Calculated properties

| formula | method | remark | log10 k_f(200 °C) in s⁻¹ | log10 k_f(300 °C) in s⁻¹ | log10 k_f(400 °C) in s⁻¹ | log10 of the reverse rate constant in s⁻¹ at 300 °C, per site at unit coverages |
|---|---|---|---|---|---|---|
| the reaction Mo((CH3)3CN)2(HN(CH3)2)(NH2)* → Mo((CH3)3CN)2(NH2)* + HN(CH3)2* on Mo/N-terminated β-Mo2N(001) | harmonic transition-state theory on optB88-vdW//rev-vdW-DF2 | the same calculation in rev-vdW-DF2 missed its lab check on barriers; the program warned about an electronic state; the barrier may be too low, as DFT didn't follow the whole path | 9.4 | 9.9 | 10.3 | 4.3 |